Calculated properties

CsK2Cl3(010) surface (Immm), 13.1 Å thick film by r2SCAN → calculated bandgap 5.54 eV